| compound | system | functional | remark | result |
|---|---|---|---|---|
| Si(NHSiH3)(OH)2-NHSiH3 + H2O reaction in aqueous solution (Si–N cleavage, silicon nitride cluster model) | 3 additional explicit water molecules, pure water, associative mechanism | LC-ωPBE-D3(BJ)/SMD//B3LYP-D4 | this method missed its lab check; ωB97M-V's Si-N barriers are far below those from measured etch rates | activation free energy at 25 °C (largest rise from the reactants or any earlier minimum) 91.7 kJ/mol; log10 of the Eyring rate constant per bond (s⁻¹) in pure water at 25 °C -3.3 |
| dissociative electron attachment to gas-phase TiF2(NH2) yielding F⁻ and TiF(NH2) | - | CCSD(T)//ωB97X-D3(BJ) | not checked against measurements | 0 K thermochemical threshold energy 3.30 eV |
| polar orthorhombic (Pca21) HfO2 | (111) film at 0% biaxial strain, uniform polarization reversal through the tetragonal structure | DFT-r2SCAN | the same calculation in r2SCAN+rVV10 missed its lab check; real films switch at far lower fields | Ec,int from the path's maximum slope, forward direction 19.8 MV/cm; ideal coercive field from the steepest point of the switching energy profile, backward 19.7 MV/cm |
| a-Si3N4 with 4.3 NH2/nm² and 4.3 NH/nm² | etch step (*N)2(*NH)SiF + HF(g) + H2O(g) → (*N)(*NH)SiF2 + *NH + H2O(g) (HF breaking the Si-N back bond (to *N), with H2O as the proton's relay), Si site with initial bond lengths Si-F 1.61 Å and Si-N 1.70, 1.78, 1.82 Å, breaking the 1.78 Å bond, 1.16 nm² cell | HSE06-D3(BJ)//r²SCAN+rVV10 | not checked against measurements; one patch of a glass that a learned potential made; one site of one small amorphous model; the surface is metastable, as it has a lower form | energy change on co-adsorbing the two unreacted molecules (negative means bound) -1.30 eV; energy of reaction for the most favourable site examined, with reactants and products at infinite separation -2.11 eV |
| an isolated pair of neutral Ag and Sn atoms | lowest electronic state found, relative to the separate atoms | scalar-relativistic LDA | not checked against measurements | V(r = 0.8 Å) 648.0 eV; V(r = 0.9 Å) 406.6 eV; V(r = 1 Å) 262.2 eV; V(r = 1.1 Å) 170.8 eV; V(r = 1.2 Å) 110.1 eV; V(r = 1.3 Å) 69.84 eV |
| excess Ru atom in BPSG with B:P:Si = 3:2:14 | charge state q = +2, electron chemical potential at midgap, average over the cells' most stable sites | DFT-r2SCAN | not checked against measurements; the glass is a bond-switching model | E_sol (ref. bulk Ru) 5.32 eV; E_sol vs. isolated Ru atom -0.95 eV |
| gas-phase dissociation InEtCl2 → InEtCl + Cl | - | B2GP-PLYP-D3(BJ)//ωB97X-D3(BJ) | not checked against measurements | dissociation energy at 0 K 3.83 eV |
| the reaction Al(hfac)(CH3)* → Al(CH3)* + hfac* on Ru(0001) | hfac: hexafluoroacetylacetonate | harmonic transition-state theory on optB88-vdW//rev-vdW-DF2 | the same calculation in rev-vdW-DF2 missed its lab check on barriers | log₁₀ of the forward rate constant kf (s⁻¹) at 200 °C 0.4; log₁₀ of the forward rate constant kf (s⁻¹) at 300 °C 2.7; log₁₀ of the forward rate constant kf (s⁻¹) at 400 °C 4.3; log10 of the reverse rate constant in s⁻¹ at 300 °C, per site at unit coverages 11.2 |
| EtOH adsorbed on Ge(100)-(2×1), with one Cl on each dimer atom | 0.78 intact molecules per nm² | RPBE-D3//r²SCAN+rVV10 | not checked against measurements | binding energy to the surface (negative if bound) -0.29 eV |
| Cu3Au-type ZrIr3 | orientation-averaged, single crystal, diffuse surface scattering (p = 0) | r²SCAN + spin-orbit coupling + a Boltzmann size-effect model | not checked against measurements; its bulk resistivity comes from a calculation that missed its lab check | electrical resistivity at T = 295 K for a square cross-section interconnect line with 5 nm width 29.6 μΩ·cm; electrical resistivity at T = 295 K for a square cross-section interconnect line with 10 nm width 20.7 μΩ·cm; electrical resistivity at T = 295 K for a square cross-section interconnect line with 20 nm width 16.1 μΩ·cm; electrical resistivity at T = 295 K for a square cross-section interconnect line with 50 nm width 13.3 μΩ·cm |
| a-InGaZnO (In:Ga:Zn = 1:4:1) | O atom (bonded to 2 Ga and 1 Zn; 2.72 Å from the defect) at interstitial H (charge -1; as H on metal; nearest metals Ga at 1.6 Å, Ga at 2.9 Å, Ga at 3.1 Å, In at 3.2 Å and In at 3.2 Å) | DFT-r2SCAN | not checked against measurements; a learned potential made the glass; usually not the lowest form at this charge; includes a lasting rearrangement of the glass; without the cell's charged background, about 0.2 eV higher per unit of positive charge; with the core hole its sign may differ | ΔEB(O 1s, initial state) with respect to the pristine-film O average -0.39 eV; O 1s binding energy shift in the initial-state approximation, relative to the same atom without the defect -0.34 eV |
| a-InGaZnO (In:Ga:Zn = 4:2:3) | O atom (bonded to 2 In and 2 Zn; 2.76 Å from the defect) at interstitial H (charge -1; as H on metal; nearest metals In at 1.8 Å, Zn at 2.3 Å, In at 2.8 Å, Zn at 3.0 Å and Zn at 3.1 Å) | LAK on r²SCAN geometries | such values missed their lab check; a learned potential made the glass; usually not the lowest form at this charge | ¹⁷O QCC (C_Q) 2.56 MHz |